DFT results

1. MoNb [R3̄m]: PET-OMAD-S (machine-learned potential) frequency of the lowest Γ-point optical mode (negative values denote imaginary frequencies) 182.6 cm⁻¹
2. Mn₃Fe₇ [P3m1]: MACE-MPA-0 (machine-learned potential) frequency of the lowest Γ-point optical mode (negative values denote imaginary frequencies) 43.48 cm⁻¹
3. C₅H₃ClN₂O₂ [P1]: rVV10 frequency of the lowest Γ-point optical mode (negative values denote imaginary frequencies) 62.97 cm⁻¹
4. Rh₃Ti₅ [Im3̄m]: DFT (PBEsol) frequency of the lowest Γ-point optical mode (negative values denote imaginary frequencies) 124.3 cm⁻¹
5. AgTlO2 [R-3m]: SevenNet-0 (machine-learned potential) frequency of the lowest Γ-point optical mode (negative values denote imaginary frequencies) 60.72 cm⁻¹
6. C₃H₅ClN₂Se [P2₁/c]: rVV10 frequency of the lowest Γ-point optical mode (negative values denote imaginary frequencies) 21.53 cm⁻¹
7. SrIrIn [Pnma]: MACE-MPA-0 (machine-learned potential) frequency of the lowest Γ-point optical mode (negative values denote imaginary frequencies) 44.73 cm⁻¹
8. Mo₁₃Ti₃ [Amm2]: MACE-MPA-0 (machine-learned potential) frequency of the lowest Γ-point optical mode (negative values denote imaginary frequencies) 140.5 cm⁻¹
9. HfMnIrSn [F-43m]: DFT (PBEsol) frequency of the lowest Γ-point optical mode (negative values denote imaginary frequencies) 156.5 cm⁻¹
10. B₂NP, nanosheet: DFT (PBEsol) frequency of the lowest Γ-point optical mode (negative values denote imaginary frequencies) 201.2 cm⁻¹
11. Cu₅Pd₄ [I4/mmm]: EAM (force field) frequency of the lowest Γ-point optical mode (negative values denote imaginary frequencies) 105.4 cm⁻¹
12. Mn₆HgSe₇ [I4̄m2]: MACE-MPA-0 (machine-learned potential) frequency of the lowest Γ-point optical mode (negative values denote imaginary frequencies) 21.59 cm⁻¹
13. ZnIn2GeAs4 [I-42m]: DFT (r2SCAN) frequency of the lowest Γ-point optical mode (negative values denote imaginary frequencies) 61.61 cm⁻¹
14. Pb₂Ir₃Sc₂ [R3m]: MACE-MPA-0 (machine-learned potential) frequency of the lowest Γ-point optical mode (negative values denote imaginary frequencies) 59.16 cm⁻¹
15. Ni₂PdSc₃ [P4/mmm]: hybrid DFT (HSE06) frequency of the lowest Γ-point optical mode (negative values denote imaginary frequencies) 82.92 cm⁻¹
16. IrPtCo₈ [P3m1]: SevenNet-0 (machine-learned potential) frequency of the lowest Γ-point optical mode (negative values denote imaginary frequencies) 30.32 cm⁻¹